Simulation summary

MnTaN (manganese tantalum nitride) (P4/nmm, no. 129)
functional: DFT (r2SCAN)
E_f: -0.8 eV atom⁻¹

TlBa2IrNb2O9 (R-3m)
functional: DFT (r2SCAN)
E_f: -2.4 eV atom⁻¹